DFT results

Crystal, Case, Functional, Remark, Zn 2p3/2 CLS relative to the substrate component [eV], ΔBE_initial(Zn 2p3/2) vs. substrate peak [eV]
hydroxyl-covered wurtzite-type ZnO(0001) bearing 5.6 bridge-bonded OH groups per square nanometer, "surface Zn atom (bonded to 3 O, and to O of the adsorbate; 1.4 Å below the adsorbate-free surface's top heavy atom) beside intact adsorbed acetylacetone (enol), coverage 0.92 per nm²", r2SCAN ΔSCF on r2SCAN+rVV10 geometries, "the slab has an unscreened polarization field; the slab's own field lowers the top's lines by roughly 0.2 eV against the substrate's; at best metastable, as a reacted form is lower; a bond of the surface opens", 0.40, 0.24